According to DFT (r2SCAN), the (11$\bar{2}$0) face of Sr$_6$Rh$_2$Ag (space group P$\bar{3}$1m) (14.7 Å film) has a surface energy per unit area of 0.61 J/m².
According to PET-MAD-S 1.6 (machine-learned potential), the (10$\bar{1}$0) face of ZrNiAuAl (space group P$\bar{3}$m1) (3.7 Å film) has a surface energy per unit area of 2.20 J/m².
According to DFT-PBEsol, the (010) surface of TiNiCu2 (space group P21/m) (7.5 Å film) has a surface energy per unit area of 2.09 J/m².
At the HSE12s level, the (100) face of KHI$_2$ (space group I4/mcm) (3.9 Å film) (remark: doubtful: it includes the strain energy of another functional's geometry) shows a surface energy per unit area of 0.09 J/m².
According to hybrid DFT (HSE06), the (010) face of Au$_6$Sn$_3$Bi (space group Cmc2$_1$) (10.8 Å film) (remark: doubtful: it includes the strain energy of another functional's geometry) has a surface energy per unit area of 0.48 J/m².
At the HISS level, the (100) surface of Al5P3As2 (space group C2) (8.8 Å film) (remark: doubtful: it includes the strain energy of another functional's geometry) shows a surface energy per unit area of 1.69 J/m².
According to DFT-PBEsol, the (010) face of Ga$_3$Al$_2$N$_2$Sb$_3$ (space group Cm) (3.8 Å film) has a surface energy per unit area of 0.17 J/m².
At the hybrid DFT (HSE06) level, the (10$\bar{1}$0) face of rhombohedral Po (6.9 Å film) (remark: doubtful: it includes the strain energy of another functional's geometry) shows a surface energy per unit area of 0.22 J/m².
At the hybrid DFT (HSE06) level, the (11$\bar{2}$0) face of Ta$_2$W$_3$Mo$_4$ (space group P$\bar{3}$m1) (6.7 Å film) (remark: doubtful: it includes the strain energy of another functional's geometry) shows a surface energy per unit area of 3.54 J/m².
According to HSEsol, the (100) face of Mg$_2$ZnO$_3$ (space group Cmc2$_1$) (14.7 Å film) (remark: doubtful: it includes the strain energy of another functional's geometry) has a surface energy per unit area of 1.51 J/m².
At the DFT-PBEsol level, the (100) face of Pt$_7$Ni$_4$ (space group P$\bar{1}$) (9.1 Å film) shows a surface energy per unit area of 2.25 J/m².
According to rev-vdW-DF2, the (110) surface of MgAg2Cu (space group Fm-3m) (6.7 Å film) (remark: doubtful: it includes the strain energy of another functional's geometry) has a surface energy per unit area of 1.07 J/m².
According to DFT (r2SCAN), the (100) face of Ag$_2$F$_5$ (space group C2/c) (13.5 Å film) has a surface energy per unit area of 0.33 J/m².
At the HSE03 level, the (11-20) surface of Zr4SnC2Se (space group P-6m2) (8.5 Å film) (remark: doubtful: it includes the strain energy of another functional's geometry) shows a surface energy per unit area of 2.03 J/m².
At the DFT (r2SCAN) level, the (010) face of CuClI (space group P$\bar{1}$) (11.7 Å film) (remark: doubtful: it includes the strain energy of another functional's geometry) shows a surface energy per unit area of 0.34 J/m².
According to DFT (r2SCAN), the (001) surface of Nb6Mo5Ru (space group Immm) (20.3 Å film) has a surface energy per unit area of 2.86 J/m².
According to DFT-PBEsol, the (100) face of Mg$_5$HfAu$_6$ (space group C2/m) (20.9 Å film) has a surface energy per unit area of 0.94 J/m².
According to DFT-PBEsol, the (010) face of CoCu$_5$Al$_4$ (space group C2/m) (7.9 Å film) has a surface energy per unit area of 1.57 J/m².
At the DFT (r2SCAN) level, the (010) face of NiCu$_2$Sn$_4$ (space group C2/m) (6.2 Å film) shows a surface energy per unit area of 0.92 J/m².
At the DFT (r2SCAN) level, the (11-20) surface of Al2PAs (space group R-3m) (7.2 Å film) shows a surface energy per unit area of 0.66 J/m².
According to hybrid DFT (HSE06), the (11$\bar{2}$0) face of CrIr$_2$Pd (space group R$\bar{3}$m) (4.0 Å film) (remark: doubtful: it includes the strain energy of another functional's geometry) has a surface energy per unit area of 2.47 J/m².
At the DFT (r2SCAN) level, the (001) face of ScNiP (space group Pnma) (7.0 Å film) shows a surface energy per unit area of 2.03 J/m².
At the DFT (r2SCAN) level, the (100) face of Ti$_2$IrSi$_2$ (space group P4/mbm) (9.1 Å film) shows a surface energy per unit area of 2.30 J/m².
At the r2SCAN+SOC level, the (10$\bar{1}$0) face of Hf$_6$AlAs$_2$ (space group P$\bar{6}$2m) (18.8 Å film) (remark: doubtful: it includes the strain energy of another functional's geometry) shows a surface energy per unit area of 1.83 J/m².